Calculated properties

| Formula | Symmetry | Case | Functional | Theoretical band gap [eV] |
|---|---|---|---|---|
| PbN3Br | Pnma, orthorhombic | (010) surface, 8.4 Å film | DFT (r2SCAN) | 3.2 |
| AuInTe2 | Pccm, orthorhombic | atomically thin sheet, 4 layers | HSE06+D3 | 1.6 |
| Mg3Ag2Ga9 | C2/m, monoclinic | (100) surface, 12.0 Å film | hybrid DFT (HSE06) | 0.0 |
| TiTaNi2AlSi3 | Pmm2, orthorhombic | - | DFT (PBEsol) | 0.0 |